Simulation summary

crystal	space group	system	theory	remark	result
SrUO4	R-3m	-	GGA-PBEsol	-	calculated smallest direct gap 2.328 eV
tetragonal Hf3Te2	I4/mmm, no. 139	two-dimensional crystal, 1 layer thick	DFT-LDA	-	WF 4.24 eV
Cd2STe	Pmn21	(100) surface, 13.1 Å film	PET-OMAD-S+D3(BJ) (machine-learned potential)	-	surface energy σ 0.52 J m⁻²
hexagonal Nb2RuCo3 (10-10)	P6_3/mmc, no. 194	thickness t = 12.4 Å	GGA-PBEsol	-	surface energy σ 2.88 J m⁻²
cubic Mg2NiCu (110)	Fm-3m, no. 225	thickness t = 6.5 Å	r²SCAN	-	WF 4.09 eV
trigonal TaMoSiC3	P3m1, no. 156	B_C center (next to 3 Mo and 1 Ta), substituted fraction x = 1/12	PET-OMat-S (machine-learned potential)	-	substitution energy E_sub 0.65 eV
hexagonal Ta2V3Sn	P6_3/mmc, no. 194	Ga_Sn center, 16.7% Ga substitution	rev-vdW-DF2	-	D(E) averaged from about 0.4 eV below to about 0.4 eV above EF 1.118 states/eV per atom
monoclinic VW3Cr2B4	C2, no. 5	-	rev-vdW-DF2	-	D(E) averaged from about 0.4 eV below to about 0.4 eV above EF 0.553 states/eV per atom
AlB2-type TaB2 (11-20)	-	thickness t = 4.6 Å	GGA-PBEsol	-	D(E) averaged from about 0.2 eV below to about 0.2 eV above EF 0.365 states/eV per atom
rhombohedral Na2UI6	R-3, no. 148	two-dimensional crystal, 2 monolayers	rVV10	doubtful: the reference from which the result counts may be unsound	cleavage energy Ecl 0.17 J m⁻²
monoclinic FePdSb4	P2_1/c, no. 14	-	GGA-PBEsol	-	a-axis lattice constant 6.267 Å; lattice parameter b 6.359 Å; lattice parameter c 6.396 Å; ρ 8.483 g cm⁻³; ⟨dNN⟩ 2.513 Å; conventional unit cell angle β 94.23 deg
monoclinic TiMnSe4	C2/m, no. 12	two-dimensional crystal, 2 monolayers	r²SCAN+rVV10	-	⟨dNN⟩ 2.504 Å; geometric thickness (center to center of the outermost atoms) 9.119 Å; average interlayer spacing 6.095 Å
rock-salt SnTe	-	Ru_Sn center, substituted fraction x = 1/16	SevenNet-l3i5 (machine-learned potential)	-	substitution energy E_sub 1.51 eV
tetragonal HfPd2In (110)	P4/mmm, no. 123	thickness t = 4.7 Å	GGA-PBEsol	-	WF 4.26 eV
monoclinic RuO2	C2/m, no. 12	F_O center (site 1 of 3), substituted fraction x = 1/24	GGA-PBEsol	-	D(E) averaged from about 0.4 eV below to about 0.4 eV above EF 0.645 states/eV per atom
β-UCdO4	-	U_Cd^{0} center, supercell of 24 atoms	LDA+U	-	total spin moment ms of the cell 4 μB; maximum site-projected spin moment 0.868 μB
YRhGa	Pnma	(010) surface, 6.4 Å film	HSE	doubtful: it includes the strain energy of another functional's geometry	surface energy σ 1.38 J m⁻²
K3F2Br	Immm	(100) surface, 4.3 Å film	r²SCAN	-	surface energy σ 0.28 J m⁻²
trigonal ZrTaSeTe3	P3m1, no. 156	Ta_Zr^{0} center, supercell of 24 atoms	rVV10	-	D(E) averaged from about 0.4 eV below to about 0.4 eV above EF 0.532 states/eV per atom
CaCuF5	C2/c	O substituting for F (site 1 of 3), 10% O	M05	not the ground state; doubtful: the moment doesn't fit the electron count, so bands are partly filled on this k-mesh	calculated widest band gap in the vicinity of the Fermi level 5.134 eV; calculated energy of the lowest unoccupied state relative to the highest occupied state 0.000 eV; total spin moment ms of the cell 4 μB; maximum site-projected spin moment 1.093 μB
monoclinic Sn2SiGe2	C2/m, no. 12	-	GGA-PBEsol	-	D(E) averaged from about 0.2 eV below to about 0.2 eV above EF 0.505 states/eV per atom
HfCo6Zn5	-	thin film exposing the (010) face, slab thickness ca. 12 Å, Miller indices {110} in the underlying cubic lattice, In substitution at the outermost Zn positions	WC	doubtful	total magnetic moment per atom 0.12 μB/atom
rhombohedral Mg2Rh3Ge2	R-3m, no. 166	-	HSE	-	D(E) averaged from about 0.4 eV below to about 0.4 eV above EF 0.343 states/eV per atom
Cr2MoVN4	P-6m2	(11-20) surface, 5.5 Å film	GGA-PBEsol	-	WF 4.20 eV